Computed values

At the r2SCAN level, CCrMo [P3m1] shows a formation enthalpy of 0.06 eV/atom.
At the HSE06+D3 level, Kr [Fm-3m] (remark: doubtful) shows a hole effective mass (harmonic mean over directions) of 2.830 m_0.